Calculated properties

formula; space group; case; method; E(ε) − E(0) [meV atom⁻¹]; avg. in-plane stress (+ = tension) [GPa]
10H-SiC; P3m1; +1% biaxial strain in the (10-10) plane; r2SCAN; 3.648; 5.564